Simulation summary

1. Ca12Se3F20 (space group C2/m): HSE calculated band gap 1.28 eV
2. Rh2WO6 (space group P-31m): HSE calculated band gap 1.23 eV
3. SnTe (space group P63mc): HSE06 with spin-orbit coupling calculated band gap 0.44 eV [observed: SnTe (NaCl type, Fm-3m): band gap 0.3 eV]
4. CsBr2Cl5 (space group P-1): r²SCAN+rVV10 calculated band gap 1.69 eV
5. CsTlZnSiTe4 (space group C2/c): HSE calculated band gap 1.97 eV
6. Y2W3O12 (space group Pba2): r²SCAN0 calculated band gap 6.97 eV
7. Ga3GeSbAs2 (space group Imm2): r²SCAN+rVV10 calculated band gap 0.27 eV
8. Cs2RbGaOS2 (space group P21/c): DD-r²SCANH with spin-orbit coupling calculated band gap 4.86 eV
9. LaGdO3 (space group Pna21): r²SCAN calculated band gap 4.71 eV
10. YSbO3 (space group Pnma): HSE calculated band gap 3.44 eV
11. platinum disulfide (space group R-3m): DD-r²SCANH with spin-orbit coupling calculated band gap 1.72 eV [observed: PtS2 (P-3m1): band gap 0.95 eV]
12. Nb2Ru4CdSn (space group I41/amd): HSE (remark: without spin-orbit coupling) calculated band gap 0.10 eV
13. Ca3Cu2Zn2P4 (space group P-3m1): r²SCAN calculated band gap 0.18 eV
14. CoNi5Si2 (space group P4/mmm): r²SCAN calculated band gap 0.00 eV
15. RbK2InBi2 (space group Ibam): HSE calculated band gap 0.59 eV
16. orthorhombic BiSbSe3: HSE calculated band gap 1.34 eV
17. Tl2Mg3Te4 (space group Ibam): DD-r²SCANH with spin-orbit coupling calculated band gap 2.13 eV
18. NaLiTlBi (space group P4/nmm): HSE (remark: without spin-orbit coupling) calculated band gap 0.42 eV
19. Sc8AsSe7 (space group Fm-3m): r²SCAN calculated band gap 0.00 eV
20. Li3Ti4SbO12 (space group R3): HSE calculated band gap 4.50 eV
21. wurtzite beryllium telluride (space group P63mc): G0W0 with spin-orbit coupling calculated band gap 3.11 eV [observed: BeTe (zinc blende, F-43m): band gap 2.8 eV (300 K, indirect, optical reflection)]
22. Lu2GeI2 (space group R-3m): HSE calculated band gap 0.58 eV
23. Zr3TiO4S4 (space group R3): HSE calculated band gap 2.87 eV
24. Ba3Sc2Ir2O12 (space group Pn-3m): HSE calculated band gap 1.22 eV
25. strontium iodide (space group P42/mnm): G0W0 with spin-orbit coupling calculated band gap 6.04 eV
26. CsRbSn2O3 (space group R-3m): r²SCAN+rVV10 calculated band gap 1.26 eV
27. Ba8HfTi7O24 (space group I4mm): HSE calculated band gap 3.34 eV
28. BaSrPH (space group P21/c): DD-RSH-CAM with spin-orbit coupling calculated band gap 2.23 eV
29. Y4Si3H4Br4F10 (space group P-1): HSE calculated band gap 3.17 eV
30. Ba2IrH5 (space group P4/nmm): HSE calculated band gap 0.79 eV
31. silicon dicarbide (space group P42/mmc): r²SCAN calculated band gap 0.00 eV
32. Zn2GaPN4 (space group Pmn21): HSE calculated band gap 3.64 eV